DFT results

Formula; Symmetry; System; Functional; Remark; Work function [eV]
HfZr4Ag; P4/mmm, no. 123; (110) surface plane, film thickness 8.8 Å; HISS; -; 3.8
Pt2Cu3Al2; R3m, no. 160; (11-20) surface plane, film thickness 5.5 Å; PBEsol; -; 4.5
Y2NiZn; -; slab model of the (110) surface, roughly 10 Å in thickness, outermost Y sites occupied by Lu; PBEsol; -; 3.5
Sc5Si2Te2; Cmce, no. 64; (110) surface plane, film thickness 12.9 Å; vdW-DF3-opt1; -; 4.0
ZrPtZnIn; F-43m; (110) surface, 4.6 Å film; PBEsol; -; 4.5
Mg2Pd4Sn3; C2/m; (110) surface, 7.8 Å film; PBEsol; -; 3.9
YPdBC; P4/nmm; (100) surface, 5.6 Å film; BEEF-vdW; -; 4.1
Ta4Nb5Rh; P4/mmm, no. 123; (101) surface plane, film thickness 9.6 Å; PBEsol; -; 3.7
TiAuZn2; F-43m, no. 216; (110) surface plane, film thickness 8.8 Å; rev-vdW-DF2; -; 4.8
Ti3Ir2CuGaAl2; Amm2, no. 38; (010) surface plane, film thickness 18.6 Å; vdW-DF-C09; -; 4.2
Ti3Mo5; C2/m, no. 12; (010) surface plane, film thickness 4.5 Å; HSE06; -; 4.6
Ni7Zn3; C2/m, no. 12; (010) surface plane, film thickness 3.6 Å; HSE06; doubtful; 4.1
TaWMo2C4; P3m1, no. 156; (11-20) surface plane, film thickness 7.3 Å; HSE06; -; 4.3
Zr2Co2Sn; Cmmm, no. 65; (110) surface plane, film thickness 7.4 Å; LDA; -; 3.9
BaRhTeO6; -; slab model of the (11-20) surface, ~8 Å thick, indexed on the ordered crystal's axes, outermost O replaced by Se; HSE06; -; 5.6
Cr2As; P4/nmm, no. 129; (100) surface plane, film thickness 7.0 Å; PBEsol; -; 4.5
FePt2Ga; I4/mmm, no. 139; (100) surface plane, film thickness 3.9 Å; r2SCAN; -; 4.5
ZrAu3; Pmmn, no. 59; (100) surface plane, film thickness 7.2 Å; mBEEF; -; 4.6
Ge2C; I-4m2, no. 119; (100) surface plane, film thickness 3.5 Å; PBEsol; -; 4.3
Mn2FePtNi2; P4mm; (110) surface, 7.7 Å film; HSE06; doubtful: the run may have ended in a false, metastable or unconverged electronic or spin state; 4.3
Fe3Si4; C2/m, no. 12; (010) surface plane, film thickness 3.6 Å; r²SCAN+rVV10; -; 4.5
ZrSnSSe3; Pmn21, no. 31; two-dimensional crystal, 2-layer; rev-vdW-DF2; -; 6.1
MgHf2Ni2; -; slab model of the (100) surface, ~7 Å thick, indexed on the ordered crystal's axes, outermost Hf replaced by Ti; HSE06; doubtful; 4.0
Ti4CoAl3; Cm; (010) surface, 6.0 Å film; PBEsol; doubtful: the cells may differ in a second way, such as a distortion that only some of them made, so their differences needn't come from the stated change; 4.0
Mo5Ir4Rh; P4/mmm, no. 123; (110) surface plane, film thickness 3.9 Å; r2SCAN; -; 4.5
Mg2Au3Ag4; C2/m, no. 12; (001) surface plane, film thickness 8.1 Å; r²SCAN+SOC; -; 4.7
GeSbTe3; -; two-dimensional crystal; r2SCAN; -; 5.0
V5Ge; Cmmm, no. 65; (100) surface plane, film thickness 10.3 Å; HSE06; -; 4.9
BaAu5; P6/mmm, no. 191; (10-10) surface plane, film thickness 12.0 Å; r2SCAN; -; 4.7
V4NiGa; Cmmm; (100) surface, 7.8 Å film; HISS; -; 4.3
Ca2Ag; I4/mcm; (100) surface, 14.8 Å film; LDA; -; 1.5
Ba5Sr4Mg; P4/mmm; (101) surface, 12.9 Å film; vdW-DF-cx; doubtful; 0.6